DFT results

EAM (force field) gives the (110) surface of B2 CoFe in Pm-3m (7.9 Å film) a surface energy of 1.75 J/m^2.
r2SCAN meta-GGA predicts that the (1 0 0) surface plane of In5N4As in Imm2, orthorhombic (7.3 Å film) (remark: doubtful: it includes the strain energy of another functional's geometry) has a surface energy of 1.00 J/m^2.
MACE-MPA-0 (machine-learned potential) predicts that the (1 1 0) surface plane of RuCo in P4/mmm, tetragonal (10.8 Å film) has a surface energy of 2.47 J/m^2.
DFT (PBEsol) predicts that the (0001) surface plane of WSiGe in P3212, trigonal (4.5 Å film) has a surface energy of 1.98 J/m^2.
SCAN predicts that the (1 0 0) surface plane of ordered Hf0.5Ti0.5N in P4/nmm, tetragonal (9.4 Å film) (remark: doubtful: it includes the strain energy of another functional's geometry) has a surface energy of 2.73 J/m^2.
r2SCAN meta-GGA predicts that the (10-10) surface plane of hcp Pd in P63/mmc, hexagonal (4.8 Å film) has a surface energy of 1.48 J/m^2. Measurements on Pd (fcc, Fm-3m) find a mean surface energy of 2.1 J/m².
DFT-LDA gives the (1 0 0) surface plane of stishovite (SiO2) (10.5 Å film) (remark: doubtful: it includes the strain energy of another functional's geometry) a surface energy of 1.63 J/m^2. Experimentally, SiO2 (phase not stated) has a mean surface energy of 0.3 J/m².
DFT (PBE) gives the (11-20) surface plane of Ca2N in R-3m, rhombohedral (5.4 Å film) a surface energy of 0.87 J/m^2.
DFT-LDA predicts that the (10-10) surface of Ga2InN3 in P-3m1 (8.0 Å film) (remark: doubtful: it includes the strain energy of another functional's geometry) has a surface energy of 2.42 J/m^2.
MEAM (force field) gives the (0 0 1) surface plane of rock-salt NbC (17.7 Å film) a surface energy of 2.46 J/m^2. When NbC (Fm-3m) is measured, the mean surface energy is 2.35 J/m².
PET-MAD-S 1.6 (machine-learned potential) predicts that the (11-20) surface plane of In4AuIr in R-3m, rhombohedral (6.9 Å film) has a surface energy of 0.93 J/m^2.
SevenNet-0 (machine-learned potential) gives the (10-10) surface plane of NiRu in R-3m, rhombohedral (3.7 Å film) a surface energy of 2.14 J/m^2.